Crystal	Symmetry	System	Theory	d<sub>NN</sub>(Mg–Te) at q = +2 [Å]
BiSbTe<sub>3</sub>	P2/m, No. 10	Mg at an interstitial site, alloy with ordered site occupancies	DD-RSH-CAM	2.92